Compound & Space group & Method & Remark & ΔE_mix vs. Imm2 La2GaSi3 and Imm2 La2GaGe3 [meV/atom] \\
\hline
monoclinic La4Ga2SiGe5 & C2, monoclinic & r2SCAN & doubtful: the cell and its end members may not have kept one structure & -0.777 \\